r2SCAN with HSE06 band edges run on rock-salt MgO, interstitial Pt, at the chemical potential limit most favorable to the defect (remark: further charges may be stable) finished: defect formation energy at mid-gap = 10.54 eV
r2SCAN with HSE06 band edges run on Ge(TeO3)2 (P21/c), Pm on Te's site (remark: further charges may be stable; 4f levels left out) finished: (+2/+1) level relative to the valence band maximum = 1.29 eV, (+2/+1) level's depth below the conduction band minimum = 4.09 eV, (+1/-1) level relative to the valence band maximum = 1.64 eV, (+1/-1) level's depth below the conduction band minimum = 3.74 eV
DFT (r2SCAN) run on alpha-YSF (P4/nmm), neutral S vacancy, S-rich finished: defect formation enthalpy ΔHf = 3.91 eV
hybrid DFT (HSE06) run on CrCsF6H2 (C2/c) finished: computed monolayer energy gap = 5.41 eV
DFT (r2SCAN) run on AgBi3S5 (C2/m), (001) surface plane, outermost layer half a plane of Ag, subsurface S, from the bulk band edges finished: conduction band minimum below the vacuum level = 4.19 eV
hybrid DFT (HSE06) run on CaGeO5Si (C2/c), O-site N, 8f site at (0.19, 0.43, 0.91) finished: acceptor ionization energy (0/-1) = 2.33 eV, (0/-1) level's depth below the conduction band minimum = 3.39 eV
r2SCAN with HSE06 band edges run on AlLi3N2 (Ia-3), N self-interstitial, at the chemical potential limit most favorable to the defect finished: defect formation energy at mid-gap = 4.28 eV
DFT (r2SCAN) run on chalcopyrite ZnSiP2 (I-42d), (001) surface, ending in half a plane of P over ZnSi finished: energy of occupied surface states above the valence band maximum = 0.22 eV, offset of the empty surface band minimum below the bulk CBM = 0.55 eV, half the trace of the surface stress tensor (tensile positive) = 1.3 N/m
r2SCAN with HSE06 band edges run on Mo2O9Zn3 (P2_1/m), antisite Mo on the Zn sublattice, on the 2e position, fractional coordinates 0.35, 0.25, 0.2 (remark: further charges may be stable) finished: number of unpaired spins in charge state +4 = 0.00, number of unpaired spins in charge state +3 = 1, number of unpaired spins in charge state +2 = 2, number of unpaired spins in charge state +1 = 3, number of unpaired spins in charge state 0 = 2
r2SCAN with HSE06 band edges run on Bi2O2Se3Sr2 (C2/m), Bi-site Pb, at the chemical potential limit most favorable to the defect finished: formation energy at the VBM for charge state 0 = 0.64 eV, formation energy at the VBM for charge state -1 = 0.65 eV
DFT (r2SCAN) run on AlHf2Zr (P4/mmm), (100) surface plane, outermost layer HfAl, subsurface HfZr finished: vacuum work function = 3.59 eV
r2SCAN with HSE06 band edges run on Mg6O8Ti (Fm-3m), interstitial H, at the chemical potential limit most favorable to the defect finished: defect formation energy at mid-gap = 0.42 eV